Computed values

- zinc-blende InSb (F-43m), interstitial C: r2SCAN+rVV10 Bader charge of the C atom (defect charge 0) -1.31 e
- orthorhombic Sb2Se3 (Pnma), interstitial C: r2SCAN+rVV10 Bader charge of the C atom (defect charge +4) -0.77 e, Bader charge of the C atom (defect charge +2) -0.70 e, Bader charge of the C atom (defect charge -2) -1.20 e